First-principles data

corundum-type gallium oxide, vacant Ga lattice site, defects of charge -3 at 1 × 10²⁰ cm⁻³, no scattering by free electrons or holes by r2SCAN + T-matrix and Boltzmann transport (remark: this method missed its lab check on dopants that give free carriers; the defect's scattering is probably a little low; the change in the bonds probably reaches beyond the atoms calculated; a lower structure may have been missed; this charge state may not be the stable one) => average phonon-defect scattering rate at 1.5 THz 3.1 ns⁻¹, average phonon-defect scattering rate at 2 THz 9.7 ns⁻¹, average phonon-defect scattering rate at 3 THz 81 ns⁻¹, average phonon-defect scattering rate at 4 THz 130 ns⁻¹, average phonon-defect scattering rate at 6 THz 130 ns⁻¹, average phonon-defect scattering rate at 8 THz 200 ns⁻¹